Calculations on rhombohedral Ca₂ClF₃ (space group R3m) with PBE (remark: without LO-TO splitting) yield a highest phonon wavenumber at q = 0 (without LO–TO splitting) of 358 cm^-1. With PET-OMat-S (machine-learned potential), we obtain for tetragonal HfN₃NbZr (space group I4mm) (remark: without LO-TO splitting) a highest phonon wavenumber at q = 0 (without LO–TO splitting) of 551 cm^-1. With PET-OMat-S (machine-learned potential), we obtain for CoCu2 (space group I4/mmm) (remark: without LO-TO splitting) a highest phonon wavenumber at q = 0 (without LO–TO splitting) of 241 cm^-1. Calculations on monoclinic ordered In₀.₇₅Ga₀.₂₅Te₀.₅Se₀.₅ (space group C2) with PET-MAD-S 1.6 (machine-learned potential) (remark: without LO-TO splitting) yield a highest phonon wavenumber at q = 0 (without LO–TO splitting) of 237 cm^-1. Calculations on Sr2HfZrO6 (space group I4/m) with PBEsol (remark: without LO-TO splitting) yield a highest phonon wavenumber at q = 0 (without LO–TO splitting) of 813 cm^-1. Calculations on Zn5S4Te (space group I-4m2) with PET-OMat-S (machine-learned potential) (remark: without LO-TO splitting) yield a highest phonon wavenumber at q = 0 (without LO–TO splitting) of 307 cm^-1. With MACE-MPA-0 (machine-learned potential), we obtain for orthorhombic ordered GaP₀.₈As₀.₂ (space group Imm2) (remark: without LO-TO splitting) a highest phonon wavenumber at q = 0 (without LO–TO splitting) of 359 cm^-1. Calculations on Pt2Cu3 (space group R-3m) with EAM (force field) (remark: without LO-TO splitting) yield a highest phonon wavenumber at q = 0 (without LO–TO splitting) of 255 cm^-1. Calculations on orthorhombic ordered PdGe₀.₅Si₀.₅ (space group Pmn2₁) with SevenNet-0 (machine-learned potential) (remark: without LO-TO splitting) yield a highest phonon wavenumber at q = 0 (without LO–TO splitting) of 318 cm^-1. Calculations on monoclinic ordered Sn₀.₅Ge₀.₅Se₀.₅Te₀.₅ (space group Cm) with PET-OMat-S (machine-learned potential) (remark: without LO-TO splitting) yield a highest phonon wavenumber at q = 0 (without LO–TO splitting) of 161 cm^-1. Calculations on orthorhombic CN₂Nb₂Ti (space group Imm2) with PET-MAD-S 1.6 (machine-learned potential) (remark: without LO-TO splitting) yield a highest phonon wavenumber at q = 0 (without LO–TO splitting) of 628 cm^-1. With PBE+D3(BJ), we obtain for trigonal ordered In₀.₅Ga₀.₅Se₀.₅Te₀.₅ (space group P3m1) (remark: without LO-TO splitting) a highest phonon wavenumber at q = 0 (without LO–TO splitting) of 251 cm^-1. With PBE, we obtain for orthorhombic CoGeNiSi (space group Pmm2) (remark: without LO-TO splitting) a highest phonon wavenumber at q = 0 (without LO–TO splitting) of 358 cm^-1. Calculations on orthorhombic Ge₄ScTa (space group F222) with MACE-MPA-0 (machine-learned potential) (remark: without LO-TO splitting) yield a highest phonon wavenumber at q = 0 (without LO–TO splitting) of 283 cm^-1. Calculations on RuCuAl4 (space group I422) with PET-MAD-S 1.6 (machine-learned potential) (remark: without LO-TO splitting) yield a highest phonon wavenumber at q = 0 (without LO–TO splitting) of 394 cm^-1. Calculations on RuCoNi (space group P3m1) with MACE-MPA-0 (machine-learned potential) (remark: without LO-TO splitting) yield a highest phonon wavenumber at q = 0 (without LO–TO splitting) of 240 cm^-1. Calculations on monoclinic ordered Sc₀.₂₅In₀.₅Al₀.₂₅N (space group Cm) with PET-OMAD-S+D3(BJ) (machine-learned potential) (remark: without LO-TO splitting) yield a highest phonon wavenumber at q = 0 (without LO–TO splitting) of 656 cm^-1. Calculations on monoclinic Fe₃Ni₂ (space group C2/m) with EAM (force field) (remark: without LO-TO splitting) yield a highest phonon wavenumber at q = 0 (without LO–TO splitting) of 300 cm^-1. With MACE-MPA-0 (machine-learned potential), we obtain for monoclinic Al₃NPSb (space group Cm) (remark: doubtful: it relaxed to a cell whose proportions differ from the given one's by over 8%; without LO-TO splitting) a highest phonon wavenumber at q = 0 (without LO–TO splitting) of 570 cm^-1. With PET-OMat-S (machine-learned potential), we obtain for trigonal EuGeN₂ (space group P3m1) (remark: without LO-TO splitting) a highest phonon wavenumber at q = 0 (without LO–TO splitting) of 694 cm^-1. Calculations on rhombohedral CoFeSi₄ (space group R3̄m) with SevenNet-l3i5 (machine-learned potential) (remark: without LO-TO splitting) yield a highest phonon wavenumber at q = 0 (without LO–TO splitting) of 357 cm^-1. With PBE, we obtain for monoclinic In₂S₂Se (space group C2) (remark: without LO-TO splitting) a highest phonon wavenumber at q = 0 (without LO–TO splitting) of 303 cm^-1. With PET-OMAD-S (machine-learned potential), we obtain for orthorhombic BrCu₃I₂ (space group Imm2) (remark: without LO-TO splitting) a highest phonon wavenumber at q = 0 (without LO–TO splitting) of 169 cm^-1. Calculations on rhombohedral ordered GaP₀.₂As₀.₄Sb₀.₄ (space group R3m) with SevenNet-0 (machine-learned potential) (remark: without LO-TO splitting) yield a highest phonon wavenumber at q = 0 (without LO–TO splitting) of 338 cm^-1.